Within HSE, the Ca(Al)-Ga(Al) complex in alpha-Al2O3 [R-3c, No. 167] (charge 0, spin 1/2, about C1 symmetry, nucleus: Al with 6 O at 1.84 to 1.95 Å, 1.95 Å from the atom with the most spin) (remark: the isotropic part lacks core polarization) is found to have a principal ²⁷Al hyperfine coupling of smallest magnitude of -7.37 MHz, an intermediate-magnitude principal value of the ²⁷Al hyperfine tensor of -13.9 MHz and a largest-magnitude principal component of A(²⁷Al) of -14.0 MHz.

Os on Al's site in wurtzite AlN [P63mc] (charge 0, spin 1/2, about Cs symmetry, nucleus: Al with 4 N at 1.88 to 1.90 Å, 3.15 Å from the atom with the most spin, mean of 2 alike) was studied in HSE (remark: the isotropic part lacks core polarization), where its principal ²⁷Al hyperfine coupling of smallest magnitude equals 17.1 MHz, its intermediate-magnitude principal value of the ²⁷Al hyperfine tensor equals 17.5 MHz and its largest-magnitude principal component of A(²⁷Al) equals 20.5 MHz.